Simulation summary

Crystal  System  Functional  Remark  S(attacked)–S(leaving) distance [Å]  Distance between the attacked S and the Br of the molecule [Å]  Distance between the attacking molecule's bromine and the transferring hydrogen [Å]  Separation between the departing sulfur and the hydrogen being transferred [Å]
amorphous GeS2  reaction S-S + HBr → S-Br + H-S of one molecule with one S-S bond, at one 2.06 Å bond picked for a low transition state, with the attacked S bonded to 1 S and 1 Ge, and the leaving S to 2 S at an angle of 107° to the bond, in the product  r2SCAN+rVV10  a learned potential made the glass  3.28  2.28  3.44  1.36